Calculated properties

thermal ALD of TiSi2 on Si-terminated C49-TiSi2(021) (axes a < c < b) from Ti(N(CH3)2)3Cp, then SiH2Cl2 (doses: 10 Pa for 2 s then 100 Pa for 10 s, with 5 s purges) was studied in a mean-field microkinetic model on rev-vdW-DF2 (worse than guessing on published processes) (remark: this model missed its lab check; the model has no sink for the precursor's carbon, so any that stays limits growth; some by-products' volatility is assumed; no growth of TiSi2, with solid SiC favoured; that may be false, as this functional puts deposition too far uphill), where its net Si deposition per ALD cycle at 400 °C equals 0.00 atoms/nm² and its net Ti deposition per ALD cycle at 400 °C equals 0.00 atoms/nm².